First-principles data

compound; symmetry; system; theory; remark; result
wurtzite Al0.75Sc0.25N with hafnium substituted on 6.25% of cation sites and a compensating cation-vacancy concentration of 2.08% of cation sites; -; (0001)-oriented film at -1% biaxial strain, single Al32Sc12Hf3N48 special quasirandom structure; r²SCAN+rVV10; -; "density 3.986 g/cm³; effective polar phonon frequency (perpendicular to c) 620 cm-1; effective polar phonon frequency (along c) 460 cm-1"
the gas-phase ion-pair formation e⁻ + MgCp(SH) → MgCp⁺ + SH⁻ + e⁻; -; -; ωB97M-V//ωB97X-D3(BJ); not checked against measurements; thermochemical threshold energy at 0 K 7.90 eV
polar orthorhombic (Pca21) Hf0.5Zr0.5O2 with Y on 6.25% of the cation sites and compensating vacancies on 1.56% of the O sites; -; clamped to the polar phase's (001) plane at -3% biaxial strain, in its own lowest orientation, one quasi-random Hf15Zr15Y2O63 cell; DFT (LDA); not checked against measurements; energy relative to the polar Pca21 film -62.3 meV per formula unit
aqueous [SbCl6]⁻; -; octahedral, singlet; B3LYP-D4/C-PCM with no outer waters; -; highest harmonic wavenumber 305 cm-1
surface step TiBr4* + SiI3* → TiBr3* + SiBrI3* on the silicon-terminated (111) face of C54 TiSi2; -; -; harmonic transition-state theory on optB88-vdW//rev-vdW-DF2; "the same calculation in rev-vdW-DF2 missed its lab check on barriers; further bonds break past the saddle"; "log10 of the forward rate constant in s⁻¹ (200 °C, per site at unit coverages) 3.7; log10 of the forward rate constant in s⁻¹ (300 °C, per site at unit coverages) 5.4; log10 of the forward rate constant in s⁻¹ (400 °C, per site at unit coverages) 6.7; log10 of the backward rate constant in s⁻¹ (300 °C, per site at unit coverages) 13.1"
sapphire (Al2O3); -; pair made of hydrogen in an interstitial position and a germanium-on-aluminum substitution, charge 0, C3 symmetry, local vibrational mode: the highest of 2, mainly a stretch of Ge-H; DFT (r2SCAN); -; "share of the mode's kinetic energy (on the defect's H) 0.99; angle of the motion from the c axis (for the defect's H) 0 degrees"
gas-phase dissociative ionization e⁻ + Ta(OEt)2 → Ta(OEt) + OEt⁺ (rearranged) + 2 e⁻; -; -; B2GP-PLYP-D3(BJ)//ωB97X-D3(BJ); "not checked against measurements; a ground state's spin is unsure; spin-contaminated"; thermochemical threshold energy at 0 K 11.93 eV
4H-SiC; P63mc; Cr on Si's site, on the quasi-cubic site of Si, net spin 3 μB at charge -1 and 4 μB at charge -2; HISS; such barriers missed their lab check, and real ones can be far lower; "classical capture barrier from the configuration-coordinate curves (electron capture at charge -1) 0.00 eV; Marcus capture barrier (electron capture at charge -1) 0.00 eV"